Simulation summary

## alpha-quartz SiO2 (space group P3221), V_Si defect, charge -3, spin 1/2, about C1 symmetry, nucleus: O with 2 Si at 1.61 to 1.62 Å, part of the defect, 3.55 Å from the atom with the most spin
DD-PBE0 on HSE06 geometries results
remark: HSE06, which gave the structure, may spread the hole too far
¹⁷O Fermi contact term: 0.12 MHz
¹⁷O dipolar hyperfine coupling T (A∥ = a_iso + 2T): -0.18 MHz
e²qQ/h for ¹⁷O: -6.14 MHz
Voronoi spin population of the atom: -0.001 electrons

## amorphous In-Ga-Zn-O (In:Ga:Zn = 1:3:6), O atom (neighbours Zn at 1.90 Å (which has 4 O), Zn at 1.92 Å (4 O), Zn at 2.14 Å (4 O), In at 2.15 Å (5 O)), sample 4, generated by quenching, no defect introduced, smeared by 1 eV, energy axis anchored to the peak position measured for ZnO
LAK with a full core hole on r2SCAN geometries results
remark: not checked against measurements; a learned potential made the glass
O K-edge absorption intensity at the top of peak 1 of 4 (as a cross section): 1.00 Mb
absolute height of the 2nd of 4 peaks in the oxygen K-edge absorption spectrum: 1.05 Mb
O K-edge XAS peak height (absolute cross section, 3rd of 4 peaks): 0.36 Mb
maximum cross-section of the 4th of 4 peaks in the O K-edge absorption spectrum: 0.41 Mb

## Si3H8 on Si-terminated TiSi(210) (b < c < a setting)
r2SCAN+rVV10//rev-vdW-DF2 results
remark: the same calculation in rev-vdW-DF2 missed its lab check; an adsorbate has partly split
E_ads (negative if bound): -2.44 eV
E_form using SiH4 gas and H2 gas as references: -2.25 eV

## Si(111) with one H on each top Si atom, etch step (*Si)SiI3 + I(g) → *Si• + SiI4(g) (I• breaking the last Si-Si back bond), A = 1.15 nm² per surface cell
HSE06-D3(BJ)//r2SCAN+rVV10 results
remark: not checked against measurements; its electronic state is in doubt; without the halogen atom's spin-orbit coupling
ΔE from separated reactants to adsorbed products, prior to desorption: -0.67 eV

## RuF4/Ru(0001) adsorption system
detailed balance with unit sticking on rev-vdW-DF2 results
remark: this method missed its lab check on binding energies; some starts fell apart, so it may be short-lived
log10(k_d/s⁻¹) for desorption at 200 °C: -24.4
log10(k_d/s⁻¹) for desorption at 300 °C: -17.0
log10(k_d/s⁻¹) for desorption at 400 °C: -11.8

## amorphous InGaZnO4 (cooled at 3 K/ps), O atom (of a hydroxyl; neighbours Ga at 1.84 Å (which has 4 O), Ga at 1.99 Å (3 O); H at 1.017 Å; 1.02 Å from the defect) at interstitial H (charge -1; as a hydroxyl; nearest metals Ga at 2.4 Å, Ga at 2.4 Å, Zn at 2.5 Å, In at 3.1 Å and In at 3.2 Å)
HSE06 on r2SCAN geometries results
remark: such values missed their lab check; a learned potential made the glass; metals trap two of the electrons, and in HSE06 such forms are almost never as stable as charge +1; includes a lasting rearrangement of the glass
¹⁷O QCC (C_Q): 4.69 MHz
electric field gradient asymmetry parameter: 0.76

## m-ZrO2, Ru_Zr defect
DD-RSH-CAM results
d_min(Ru–O), q = +4: 1.88 angstrom
ruthenium displacement from the lattice site in the +4 charge state: 0.22 angstrom
d_min(Ru–O), q = +3: 1.89 angstrom
ruthenium displacement from the lattice site in the +3 charge state: 0.16 angstrom
d_min(Ru–O), q = +1: 1.86 angstrom
ruthenium displacement from the lattice site in the +1 charge state: 0.27 angstrom

## fluorite-type CoSi2 (space group Fm-3m), averaged over orientations, single crystal with fully diffuse surfaces
RPBE + a Boltzmann size-effect model results
remark: not checked against measurements; its bulk resistivity comes from a calculation that missed its lab check
square-wire resistivity at 295 K and 5 nm linewidth: 29.0 micro-ohm cm
square-wire resistivity at 295 K and 10 nm linewidth: 19.6 micro-ohm cm
square-wire resistivity at 295 K and 20 nm linewidth: 14.8 micro-ohm cm
square-wire resistivity at 295 K and 50 nm linewidth: 12.1 micro-ohm cm